crystal	symmetry	case	functional	remark	result
B4 ZnO	-	Sn(Zn)–Ga(Zn) complex	r²SCAN	-	trap level Et − Ev (3+/+) 1.02 eV
orthorhombic Cd4TeSe3	No. 25	Te(i)	r2SCAN+rVV10 with HSE06 band edges	further charges may be stable	trap level Et − Ev (2+/0) 0.50 eV; trap depth Ec − Et (2+/0) 0.78 eV
triclinic GaPSeS3	No. 1	Va(Se)	r2SCAN with HSE06 band edges	-	trap level Et − Ev (2+/+) 0.60 eV; trap depth Ec − Et (2+/+) 2.53 eV; trap level Et − Ev (+/0) 0.83 eV; trap depth Ec − Et (+/0) 2.31 eV; trap level Et − Ev (0/-) 2.04 eV; trap depth Ec − Et (0/-) 1.09 eV
triclinic Sr2BiV3O11	No. 2	H(i)	r2SCAN with HSE06 band edges	-	trap level Et − Ev (+/0) 2.81 eV; trap depth Ec − Et (+/0) 1.24 eV; trap level Et − Ev (0/-) 3.82 eV; trap depth Ec − Et (0/-) 0.22 eV
monoclinic HfO2	No. 14	Ti(Hf)–Ca(Hf) complex	PBE0	-	trap level Et − Ev (2-/3-) 4.77 eV
monoclinic SiAs	-	Va(As), lattice site 4i, frac. coords [0.35, 0, 0.95]	r2SCAN+rVV10 with HSE06 band edges	further charges may be stable	trap level Et − Ev (+/0) 0.12 eV; trap depth Ec − Et (+/0) 1.41 eV; trap level Et − Ev (0/-) 0.52 eV; trap depth Ec − Et (0/-) 1.00 eV; trap level Et − Ev (-/2-) 1.50 eV; trap depth Ec − Et (-/2-) 0.03 eV
ZnZrNb2O8	P2	V on Zr's site	HSE06	-	trap level Et − Ev (+/0) 1.84 eV; trap depth Ec − Et (+/0) 3.01 eV; trap level Et − Ev (0/-) 2.52 eV; trap depth Ec − Et (0/-) 2.33 eV; trap level Et − Ev (-/2-) 4.17 eV; trap depth Ec − Et (-/2-) 0.69 eV
tetragonal Cd2SeS	No. 115	Se(i)	HSE06	-	trap level Et − Ev (2+/+) 0.30 eV; trap depth Ec − Et (2+/+) 1.46 eV; trap level Et − Ev (+/0) 0.50 eV; trap depth Ec − Et (+/0) 1.26 eV
monoclinic InAl2Sb3	No. 9	C(Sb), crystallographic site 4a located at 0.13, 0.26, 0.87	r2SCAN+rVV10 with HSE06 band edges	-	trap level Et − Ev (0/-) 0.03 eV; trap depth Ec − Et (0/-) 1.59 eV
Mg3ZnO4	Cmmm	Al on Mg's site, site 2a at 0 0 0	r2SCAN with HSE06 band edges	-	trap level Et − Ev (+/0) 5.26 eV; trap depth Ec − Et (+/0) 0.03 eV
orthorhombic Ca2AgBiS4	No. 42	Ca(Ag)	r2SCAN with HSE06 band edges	-	trap level Et − Ev (+/0) 1.31 eV; trap depth Ec − Et (+/0) 0.00 eV
monoclinic ZrO2	No. 14	F(i)–Ca(Zr) complex	PBE0	Ca_Zr–F_i(-1) can rearrange into a lower defect; the host may rearrange around Ca_Zr–F_i(-1); Ca_Zr–F_i can rearrange into a lower defect	trap level Et − Ev (-/3-) 2.48 eV